* Mg2Sc2Ag3 (space group R-3m, rhombohedral): HSE12 density of states within about 0.4 eV of the Fermi energy 0.411 states/eV per atom
* NiAs-type scandium monotelluride (space group P6_3/mmc, hexagonal), Hf at the Sc position, 1 out of 24: TM density of states within about 0.4 eV of the Fermi energy 0.787 states/eV per atom
* M-fergusonite samarium niobate: PBEsol net magnetization 0.83 μ_B/atom
* BaSn2O3 (110) (space group C2/c, monoclinic), d_slab = 5.0 Å: r²SCAN surface formation energy 0.25 J/m²
* LaPt3Al2 (110) (space group Cmcm, orthorhombic), d_slab = 12.7 Å: rev-vdW-DF2 (remark: doubtful: it includes the strain energy of another functional's geometry) surface formation energy 1.73 J/m²
* CoAgAl3 (space group P3m1, trigonal), Ga at the Al position (8-fold site), 1 out of 18: GAM density of states within about 0.4 eV of the Fermi energy 0.361 states/eV per atom
* Li3ScBi2 (space group C2/m, monoclinic): PBEsol lattice parameter a 7.867 angstrom, cell length b 4.546 angstrom, lattice constant c 6.861 angstrom, D_calc 6.548 g/cm³, mean NN distance 2.800 angstrom, mean Li–neighbor distance (7 nearest neighbors) 2.837 angstrom
* BaMnO3 (space group R3m): AK13 max. atomic spin moment ms 2.866 Bohr magnetons; vs experiment: BaMnO3 (hexagonal, P63/mmc): ordered moment 3 μB (for Mn, 1.8 K)
* Co3Ni2Ag (11-20) (space group P-6m2, hexagonal), d_slab = 6.4 Å: HSE06 (remark: doubtful: the cells may be in different spin or electronic states, so their differences needn't come from the stated change) net magnetization 1.31 μ_B/atom
* Y2Sc2AlN5 (100) (space group C2/m, monoclinic), d_slab = 18.8 Å: HSE06 calculated electronic band gap 0.38 eV
* BeZnSe2 (space group P-4m2), neutral Be-on-Zn antisite, 32-atom cell, from the pure elements: PBEsol defect formation enthalpy ΔHf -0.24 eV
* CsBi2F7, (100)-oriented slab, thickness ≈ 7 Å, indices referred to the ordered cell, Cl substituted for the outermost F: PBEsol E_vac − E_CBM 3.79 eV